First-principles data

compound & symmetry & theory & remark & result \\
\hline
Ni5PtSn2 & No. 139 & DFT-r2SCAN & - & mean net atomic charge of Ni from Bader analysis -0.10 e; mean net atomic charge of Pt from Bader analysis -0.91 e; mean net atomic charge of Sn from Bader analysis 0.71 e \\
Pd16Se7 & No. 217 & DFT-r2SCAN & - & small-sphere absorption in water over the 400–700 nm range 19 μm²/μm³; small-sphere absorption in water over the 700–1350 nm range 5.4 μm²/μm³ \\
C13H9CdNO4 & C2/c & r²SCAN+rVV10 shifted to the HSE06 gap & - & direct-transition absorption onset at α = 1 × 10⁴ cm⁻¹ 4.67 eV; calculated absorption onset relative to the band gap 0.05 eV; direct-transition absorption onset at α = 10 × 10⁴ cm⁻¹ 4.86 eV; α_dir(589 nm) 0.00 per μm; ideal solar conversion efficiency of a 0.5 micron thick PV cell without phonon-assisted absorption 0.0 % \\
Ba3YU2O9 & No. 8 & DFT-HSE06 & - & largest magnitude of the magnetisation integrated over one U-centred atomic sphere 1.57 Bohr magnetons \\
CsTlCO3 & No. 12 & DFT-r2SCAN & - & Vzz(Cs) 8.59 ×10²¹ V/m²; η of the EFG at Cs 0.59; magnitude of e²qQ/h at the Cs site 0.712 MHz; highest pure quadrupole resonance frequency of cesium 0.147 MHz; Vzz(Tl) -13.1 ×10²¹ V/m²; η of the EFG at Tl 0.26 \\
GeAsP & No. 4 & r²SCAN+rVV10 & - & average Bader volume per Ge atom 18.2 Å3; average Bader volume per As atom 24.9 Å3; average Bader volume per P atom 24.3 Å3 \\
Mg2Ru5GaP2 & No. 127 & DFT-r2SCAN & - & absorptive part of the interband relative permittivity at 0.5 eV 51; absorptive part of the interband relative permittivity at 0.75 eV 20; absorptive part of the interband relative permittivity at 1 eV 19; absorptive part of the interband relative permittivity at 1.25 eV 17; absorptive part of the interband relative permittivity at 1.5 eV 14; absorptive part of the interband relative permittivity at 2 eV 14 \\
Sr2IrCuN & P4/mmm & DFT-r2SCAN & - & N(EF) 0.38 per eV per atom \\
AsSe2 & C2/m & DFT-HSE06 & - & calculated Eg 1.08 eV \\
Ti2V4C3P3 & No. 15 & DFT-r2SCAN & - & electron occupation of the 3d subshell per titanium atom 2.9; centroid of the occupied Ti 3d PDOS (EF = 0) -3.15 eV; electron occupation of the 3d subshell per vanadium atom 3.9; centroid of the occupied V 3d PDOS (EF = 0) -2.95 eV; electron occupation of the 2p subshell per carbon atom 3.3; centroid of the occupied C 2p PDOS (EF = 0) -4.19 eV \\
Ta2MnPd8 & C2/m & DFT-r2SCAN & - & net magnetization 0.00 μB per atom \\
CoMn3O8 & P63mc & r²SCAN+U & - & saturation magnetization 0.79 T \\
La2I2Cl & No. 166 & r²SCAN+rVV10 & - & minimum La–Cl interatomic distance 2.90 Å; minimum La–I interatomic distance 3.25 Å \\
NaZnPOS3 & P1 & r²SCAN+SOC & - & valence-band spin-splitting energy 1 meV; CB spin splitting 9 meV \\
La2Pd2AsP & P-6m2 & DFT-r2SCAN & - & real part of the dielectric constant at a wavelength of 633 nm 8.2; absorptive part ε2 of the complex permittivity for 633 nm light 21 \\
ScZr2Ru & No. 71 & DFT-r2SCAN & - & average interband ε₂ between 800 and 2500 nm 33 \\
LaPd4CuZn2 & No. 166 & DFT-r2SCAN & - & free-carrier plasma frequency 4.40 eV; root-mean-square Fermi velocity 5.62 ×10⁵ m/s; ρλ 15.0 ×10⁻¹⁶ Ω m²; smallest intraband plasma frequency 4.37 eV; ωp,max 4.47 eV; ρ0λ along the best axis 14.9 ×10⁻¹⁶ Ω m² \\
C16H12K2O6 & No. 14 & r²SCAN+rVV10 & - & bulk modulus B 24 GPa \\
Sr2IrCu & No. 160 & r²SCAN+rVV10 & - & average Bader volume per Sr atom 34.4 Å3; average Bader volume per Ir atom 33.7 Å3; average Bader volume per Cu atom 19.5 Å3 \\
Cs2ZrP2 & No. 72 & r²SCAN+rVV10 & - & average Bader volume per Cs atom 41.2 Å3; average Bader volume per Zr atom 16.0 Å3; average Bader volume per P atom 43.6 Å3 \\
Y3Mg3PtSi2 & No. 189 & DFT-r2SCAN & - & N(EF) 0.32 per eV per atom \\
C6H4O2N2 & P-1 & r²SCAN+rVV10 & - & minimum C–H interatomic distance 1.08 Å; minimum O–N interatomic distance 1.22 Å; minimum C–N interatomic distance 1.32 Å \\
Cu2RhO2(SeO4) & No. 15 & DFT-r2SCAN & - & 44 component of the elastic stiffness tensor in Voigt notation 70.1 GPa; 55 component of the elastic stiffness tensor in Voigt notation 34.4 GPa; 66 component of the elastic stiffness tensor in Voigt notation 9.9 GPa; 15 component of the elastic stiffness tensor in Voigt notation 14.6 GPa; 25 component of the elastic stiffness tensor in Voigt notation 18.1 GPa; 35 component of the elastic stiffness tensor in Voigt notation 1.8 GPa \\
Fe2Rh6Ir & No. 12 & DFT-r2SCAN & metallic, and in good metals electrons carry most of the heat & K/G 2.20; compressional wave velocity 5.67 km s⁻¹; shear sound velocity 3.02 km s⁻¹; average acoustic velocity 3.37 km s⁻¹; Debye temperature θD 421 K; minimum lattice contribution to the thermal conductivity 1.1 W/mK \\
K2BaSrI6 & No. 146 & r²SCAN+rVV10 & - & electron occupation of the 3p subshell per potassium atom 6.0; occupied K 3p band center relative to the valence band maximum -12.32 eV; electron occupation of the 5p subshell per barium atom 6.0; occupied Ba 5p band center relative to the valence band maximum -11.92 eV; electron occupation of the 5p subshell per iodine atom 5.8; occupied I 5p band center relative to the valence band maximum -0.72 eV \\
CaAu & No. 62 & DFT-r2SCAN & - & enthalpy of formation -0.85 eV/atom \\
Ca3Pt4Al4 & No. 217 & DFT-r2SCAN & - & real part of the dielectric constant at a wavelength of 633 nm -11; absorptive part ε2 of the complex permittivity for 633 nm light 20 \\
Cu5Au6Zn & No. 71 & DFT-r2SCAN & - & real part of the dielectric constant at a wavelength of 633 nm -11; absorptive part ε2 of the complex permittivity for 633 nm light 5.3 \\
Rb2K3InPb8 & No. 166 & DFT-HSE06 & - & calculated Eg 0.22 eV \\
Pb3Cu3(PO4)4 & C2/c & r²SCAN+U & - & electron occupation of the 6s subshell per lead atom 1.9; occupied Pb 6s band center relative to the valence band maximum -4.94 eV; electron occupation of the 6p subshell per lead atom 0.8; occupied Pb 6p band center relative to the valence band maximum -3.62 eV; electron occupation of the 3d subshell per copper atom 9.2; occupied Cu 3d band center relative to the valence band maximum -3.38 eV \\
GdTeI & No. 59 & r²SCAN+rVV10 & - & effective hole mass for density of states calculations 1.4 m_0; 300 K effective density of valence-band states NV 4.1e+19 cm⁻³; valence-band separation Ev1 − Ev2 within the VBM spin channel 0.09 eV \\
Sr2Pd3CuSi2 & No. 156 & DFT-r2SCAN & - & real part of the dielectric constant at a wavelength of 633 nm -6.6; absorptive part ε2 of the complex permittivity for 633 nm light 8.0 \\